Computed values

r2SCAN run on NaLiNb2Se4 [P-3m1, No. 164] finished: volume = 19 Å³/atom
SevenNet-l3i5 (machine-learned potential) run on Hf2Ir2CoNiAl2 [P-4m2, No. 115] (remark: doubtful: it relaxed to a cell whose proportions differ from the given one's by over 8%) finished: volume = 15 Å³/atom
PBEsol run on HfZrSi2As2 [P4mm] finished: ΔEf = -0.8 eV atom⁻¹
SCAN run on AgCO3 [R-3c, No. 167], (0001)-plane biaxial strain: +3%, cell clamped out of plane finished: average DOS within approximately ±0.2 eV of the Fermi level = 0.494 states/eV per atom